DFT results

1. amorphous In-Ga-Zn oxide (In:Ga:Zn = 3:1:1), O atom (neighbours Ga at 1.87 Å (which has 4 O), Zn at 1.99 Å (4 O), In at 2.14 Å (6 O), In at 2.54 Å (6 O)), defect-free, quenched sample 3, 1 eV broadening, energy scale calibrated to ZnO's measured peak: LAK with a full core hole on r²SCAN geometries (remark: not checked against measurements; a learned potential made the glass) O K-edge σ_abs at peak 1 of 4 1.08 Mb, oxygen K-edge photoabsorption cross section at peak 2 of 4 0.80 Mb, σ_peak (O K-edge XAS, peak 3 of 4) 0.78 Mb, O K-edge XAS peak cross-section (peak 4 of 4) 0.52 Mb